compound  space group  system  functional  remark  result
amorphous SiO2 with 4.1 OH per nm²  -  reaction BuSH → SBu* + H* (by S-H scission, opening one of the surface's Si-O bonds; BuSH = butanethiol), 1.45 nm² cell, gas at 10 Pa  transition-state theory on optB88-vdW//r2SCAN+rVV10  r2SCAN+rVV10 missed its lab check on sticking probabilities; a lower path may exist; one patch of a glass that a learned potential made; the product can fall back, so it assumes a further step that takes 1 s; the slab has a lower form; with estimated vibrations  log10 of the net rate per site in s⁻¹ at 150 °C, for this reaction in the absence of competing ones -9.7; log10 of the net rate per site in s⁻¹ at 250 °C, for this reaction in the absence of competing ones -10.5; log10 of the net rate per site in s⁻¹ at 350 °C, for this reaction in the absence of competing ones -11.2; log10 of the net rate per site in s⁻¹ at 450 °C, for this reaction in the absence of competing ones -11.6
iridium (Ir)  Fm-3m, #225  1/2⟨110⟩ 60-degree dislocation, Burgers vector 1/2⟨110⟩, line along ⟨110⟩, glide plane (111), dipole array with cores 24 Å apart  PBEsol  not checked against measurements; includes a splitting whose width the cell sets  dislocation core energy per unit length (core radius rc = b) 0.313 eV/Å
a free-standing (0001) film of 4 cation layers cut from hexagonal (P-3m1) La2O3  -  indexed on a 3.9 × 3.9 × 6.1 Å cell, bare  r2SCAN on r2SCAN+rVV10 geometries  not checked against measurements  E_surf (mean of both faces) 0.79 J/m²; energy relative to the bulk hexagonal (P-3m1) phase 329.9 meV per cation; magnitude of the vacuum potential step across the slab 0.00 eV
perovskite (SrTiO3)_8 cell with 1 O missing and In occupying 2 of the Ti positions  -  lowest arrangement found, stress-free, space group P1, pseudocubic axes a ≤ b ≤ c  r2SCAN+rVV10  this method missed its lab check; the cell is polar, so this may be a frozen ferroelectric's response; omits the quantum motion that keeps real SrTiO3 non-polar  frequency of the soft mode polarized along a 82 1/cm; soft-mode frequency ωs in the b direction 50 1/cm; polar soft-mode frequency ωSM along c 50 1/cm; relative contribution of the soft mode to the lattice dielectric constant along a 0.28; fraction of the b-axis ionic permittivity due to the soft mode 0.19; relative contribution of the soft mode to the lattice dielectric constant along c 0.11
TiI4/Ge(100)-p(2×2), clean surface with buckled dimers  -  coverage 0.78 per nm², intact  r2SCAN+rVV10  the gap nearly closes, so it's sensitive to the cell and method  Bader charge on the adsorbate (net, positive for electron loss) -0.08 e; adsorption-induced change in vacuum level, ΔE_vac 0.00 eV
ZrO2  Pca21  Si on O's site, on the 4a site with 3 Zr + 1 O neighbours at a mean 2.23 Å  HSE06  -  nearest-neighbour Si–Zr distance, charge state -2 2.42 angstrom; off-center distance of the Si dopant, charge state -2 0.83 angstrom
titanium (Ti)  P6_3/mmc, #194  random distribution of interstitial hydrogen, 12.0 per 100 lattice sites, atoms at rest, averaged over directions  LDA + Kubo-Greenwood on PBEsol geometries  not checked against measurements; the extrapolation to zero broadening is over 20% unsure  residual resistivity ρ0 47.0 micro-ohm cm; ρ_res/c (c = defect concentration) 3.9 μΩ cm per % of sites
one Al atom on free-standing pristine monolayer 1H-WS2  -  -  HSE06+rVV10 on r2SCAN+rVV10 geometries  not checked against measurements  activation energy for penetration of the sheet from the site where it lands 4.04 eV
aqueous half-reaction [CrO3(OH)]⁻ + 2 H2O + 3 H⁺ + 3 e⁻ ⇌ [Cr(OH)4(H2O)2]⁻  -  -  r2SCAN-D4/SMD//B3LYP-D4 with no outer waters  the same calculation in ωB97M-V/SMD missed its lab check; the method's mean absolute error on like measurements is 0.26 V  standard potential E° vs. SHE 0.34 V
titanium disilicide (TiSi2)  Cmcm, #63  random distribution of titanium vacancies, 3.0 per 100 lattice sites, or 9% of the Ti sites  PBEsol  -  minimum Ti–Ti nearest-neighbor distance 3.18 angstrom; closest Ti···Si contact 2.50 angstrom; minimum Si–Si nearest-neighbor distance 2.34 angstrom
gas-phase dissociative ionization e⁻ + Ni(dmap) → Ni⁺ + dmap + 2 e⁻  -  dmap: 1-dimethylamino-2-propoxo  B2GP-PLYP-D3(BJ)//ωB97X-D3(BJ)  not checked against measurements; the double hybrid and the other functionals disagree; spin-contaminated; an electronic state is unsure  thermochemical threshold at 0 K 10.44 eV
amorphous mixed oxide of indium, gallium and zinc in the atomic proportions 1:2:1  -  Ga atom (neighbours O at 1.87, 1.91 and 1.92 Å; nearest metal Zn at 2.99 Å; 1.64 Å from the defect) with the most spin in its sphere at an O vacancy (charge +1; the missing O was bonded to 2 Ga and 1 Zn; nearest metals Ga at 1.6 Å, Zn at 2.6 Å, Ga at 2.7 Å, Ga at 2.9 Å and Ga at 3.1 Å)  LAK on r2SCAN geometries  a learned potential made the glass; this form is never the stable one in HSE06  Ns↑ − Ns↓ in the atom's PAW sphere 0.165 electrons; on-site p spin magnetisation within the PAW radius 0.115 electrons; nd↑ − nd↓ in the atom's PAW sphere 0.004 electrons
wurtzite AlN  P63mc  Bi on Al's site, charge +2, no free-carrier scattering, 1e20 defects/cm³, averaged over directions  PBEsol (partly with r2SCAN force constants) + T-matrix and Boltzmann transport  the same calculation in r2SCAN missed its lab check on dopants that give free carriers; the defect's scattering is probably a little low; from a small supercell, whose images affect the defect strongly  lattice thermal conductivity at room temperature with a boundary scattering length of 20 nm 26.8 W m-1 K-1; lattice thermal conductivity at room temperature with a boundary scattering length of 100 nm 52.4 W m-1 K-1; lattice thermal conductivity at room temperature with a boundary scattering length of 1000 nm 74.4 W m-1 K-1
gaseous CF3OH  -  name: trifluoromethanol  ωB97M-V//ωB97X-D3(BJ)  not checked against measurements  adiabatic electron affinity EA_ad (anion fragments into a weakly bound complex) 0.60 eV; VDE of the anionic complex of weakly interacting fragments 2.98 eV
pristine CoSi2(111) terminated by a complete Si–Co–Si triple layer  -  intact adsorbed C2H2, coverage 0.91 per nm²  r2SCAN on r2SCAN+rVV10 geometries  -  work function after adsorption 4.94 eV
the aqueous cleavage of the Sn-O bond of Sn(OH)3-OSn(OH)3 (a cluster model of SnO2) by HF2⁻  -  3 further explicit waters, etchant at 1 mol/L, a path on which the metal first binds the new group  ωB97M-V/SMD//B3LYP-D4  this method missed its lab check; the metal has fewer neighbors than in many solids, so may react far more easily than its film; the metal may hold too few waters; ωB97M-V's barriers on metals are below measured ones; forms with a further bridge, which can be much lower, were left out  gas-phase electronic energy component of the Gibbs free energy of activation at 25 °C 74.4 kJ mol⁻¹; implicit-solvent correction to the activation free energy at 25 °C -23.3 kJ mol⁻¹; ΔZPVE term in ΔG‡ (25 °C) -5.2 kJ mol⁻¹; thermal enthalpy term in the activation free energy at 25 °C 1.2 kJ mol⁻¹; entropic contribution (−TΔS‡) to the Gibbs free energy of activation at 25 °C -3.2 kJ mol⁻¹
CH3CCC(CH3)O* → CH3CCCCH3* + O* on Al/Ni-terminated NiAl(110)  -  -  r2SCAN+rVV10//rev-vdW-DF2  the same calculation in rev-vdW-DF2 missed its lab check  forward barrier Ea,fwd, referenced to the adsorbed reactant 0.83 eV; Ea,app (from the gas-phase reactant) -2.16 eV
a-InGaO (In:Ga = 1:5)  -  O atom (bonded to 2 In and 2 Ga; 3.94 Å from the defect) at interstitial H (charge +1; as a hydroxyl; nearest metals In at 2.4 Å, Ga at 2.5 Å, In at 2.6 Å, Ga at 3.0 Å and Ga at 3.4 Å)  r2SCAN  not checked against measurements; a learned potential made the glass; without the cell's charged background, about 0.2 eV higher per unit of positive charge; with the core hole its sign may differ  initial-state O 1s core-level binding energy shift relative to the O average in the defect-free film 0.41 eV; initial-state oxygen 1s core-electron binding energy minus that of the same atom without the defect 0.00 eV
gaseous SeF6  -  name: selenium hexafluoride  B2GP-PLYP-D3(BJ)//ωB97X-D3(BJ)  -  EA_adiab 3.28 eV
aqueous cleavage of the Si-C bond of Si(OH)3-CH2OH (a cluster model of a low-k film, as made or after a plasma) by F⁻  -  3 further explicit waters, etchant at 1 mol/L, associative path  ωB97M-V/C-PCM//B3LYP-D4  this method missed its lab check  Gibbs free energy barrier at 25 °C (largest rise from the reactants or any preceding minimum) 127.2 kJ mol⁻¹; log10 of the per-bond transition state theory rate in s⁻¹ at 25 °C in 1 M etchant -9.5
Si(100)-(2×1), with one H on each dimer atom  -  reaction Si-H* + GeH4 → Si-GeH3* + H2, 1.18 nm² cell, gas at 10 Pa  transition-state theory on rev-vdW-DF2//r2SCAN+rVV10  this method missed its lab check on sticking probabilities; a lower path may exist; with estimated vibrations  lg(k/s⁻¹) for the reaction starting from the adsorbed state, 250 °C -7.5
a-GaZnO (Ga:Zn = 5:1)  -  Ga atom (bonded to 4 O; to 5 O without the defect; 2.18 Å from the defect) at an O vacancy (charge 0; the missing O was bonded to 3 Ga; nearest metals Ga at 1.5 Å, Ga at 1.6 Å, Ga at 2.2 Å, Ga at 3.4 Å and Ga at 3.7 Å)  r2SCAN  not checked against measurements; a learned potential made the glass; with the core hole its sign may differ  initial-state Ga 1s core-level binding energy shift relative to the Ga average in the defect-free film 0.44 eV; initial-state gallium 1s core-electron binding energy minus that of the same atom without the defect -0.08 eV
the aqueous cleavage of the Si-O bond of SiH(OSiH3)2-OSiH3 (a cluster model of hydrogen silsesquioxane) by H3PO4  -  3 further explicit waters, etchant at 1 mol/L, associative path  LC-ωPBE-D3(BJ)/SMD//B3LYP-D4  this method missed its lab check; the change with temperature is unreliable  log10 of the per-bond transition state theory rate in s⁻¹ at 80 °C in 1 M etchant -0.5; log10 of the per-bond transition state theory rate in s⁻¹ at 160 °C in 1 M etchant -0.1
regular Si-Si bond with added 2 H near the interface of nitrided SiO2 on Si(001)  -  1.2 Å into the Si from interface 1  r2SCAN  one site in one model; not checked against measurements  passivation reaction energy ΔEr (products minus reactants, H2 molecules as the atom reservoir, EF at mid-gap of Si) -0.23 eV